First-principles data

amorphous InGaZnO4 (cooled at 3 K/ps), In atom (bonded to 7 O at 2.14 to 2.43 Å), defect-free, quenched sample 2 by HSE06 on r²SCAN geometries (remark: such values missed their lab check, which had only other elements; a learned potential made the glass; the sign means little, as η is near 1) => ¹¹⁵In NMR quadrupolar coupling parameter C_Q -154 MHz